Calculated properties

* KNbO2 [P63/mmc]: HSE06 calculated band-gap energy 1.88 eV
* Ba2CuCoN2 [No. 57]: r2SCAN average volume per atom 20.7 Å^3/atom